Calculated properties

Compound, Case, Method, Remark, Result
the gas-phase dissociative ionization e⁻ + HfCl3I → HfCl3⁺ + I + 2 e⁻, -, PBE0-D3(BJ)//ωB97X-D3(BJ), not checked against measurements, thermochemical onset at 0 K 11.45 eV
InGaZnO4 quenched into the amorphous state at 270 K ps⁻¹, "O atom (bonded to 1 In, 2 Ga and 1 Zn; 2.51 Å from the defect) at an O vacancy holding two H (charge 0; as two H on metals; the missing O was bonded to 2 In and 2 Zn; nearest metals Zn at 1.8 Å, Zn at 2.0 Å, In at 2.2 Å, Ga at 3.4 Å and Ga at 3.5 Å)", HSE06 on r²SCAN geometries, such values missed their lab check; a learned potential made the glass; includes a lasting rearrangement of the glass, NQCC C_Q for ¹⁷O 2.37 MHz
"substrate-free Hf0.5Zr0.5O2 film 5 cation layers thick, cut parallel to the (101) plane of the tetragonal P42/nmc crystal", "indexed on a 3.6 × 3.6 × 5.2 Å cell, Hf and Zr in alternate planes, with 3 H2O taken up on each face per 45 Å² cell", r²SCAN+rVV10, not checked against measurements; it may have no barrier to the lower form; sensitive to the arrangement of H; only metastable; the k-mesh can miss a band edge, ionisation potential referenced to the higher of the two faces' vacuum levels 6.52 eV; ionisation energy on the lower-vacuum-level side 6.23 eV; electron affinity (EA) at the higher-vacuum-level face 1.55 eV; lower-vacuum-level-side electron affinity 1.26 eV; calculated bandgap energy (counting any surface states) 5.0 eV
TiO2 in non-crystalline form, "reaction Ti-O + HF → Ti-F + H-O of one molecule with one Ti-O bond, at one 1.78 Å bond picked for a low transition state, with the attacked Ti bonded to 5 O, and the leaving O to 2 Ti at an angle of 131° to the bond", rev-vdW-DF2 on r²SCAN+rVV10 geometries, "barely checked against measurements; a learned potential made the glass; other bonds change too; probably about 0.2 eV too low, to judge by coupled cluster on molecules; the search is unsure in glasses with a metal; includes the molecule's move from another atom, where it may react more easily; the attacked bond doesn't fully break", reaction barrier measured from the molecule's most stable state beside the bond 0.13 eV
the Σ25 (430)[001] symmetric tilt grain boundary in bcc Mo, -, DFT-r2SCAN, this method missed its lab check, excess energy of the grain boundary per unit area 1.665 J m⁻²; area-normalized excess volume 0.16 Å
OH-terminated amorphous HfO2 (6.7 OH nm⁻²), "reaction O-H* + Hf(MeCp)2Me2 → O-Hf(MeCp)2Me* + CH4 (Hf(MeCp)2Me2 = dimethylbis(methylcyclopentadienyl)hafnium) at a full inhibitor layer of aniline (bound by aniline + OH* → C6H6N* + H2O; 4.2 per nm²), 1.19 nm² cell", optB88-vdW//r²SCAN+rVV10, "not checked against measurements; from a constrained structure, not a true saddle; one patch of a glass that a learned potential made", "transition-state energy referenced to the reactants at infinite separation 4.19 eV; shift of the transition-state energy by the inhibitor, inhibited less uninhibited surface, each at its best site 4.78 eV"
the gas-phase dissociative ionization e⁻ + WF2Cl4 → WFCl4 + F⁺ + 2 e⁻, -, ωB97M-V//ωB97X-D3(BJ), not checked against measurements, thermochemical onset at 0 K 21.18 eV
am-In2O3, "O atom (bonded to 4 In at 2.12 to 2.31 Å), defect-free, quenched sample 1", HSE06 on r²SCAN geometries, such values missed their lab check; a learned potential made the glass, NQCC C_Q for ¹⁷O 3.71 MHz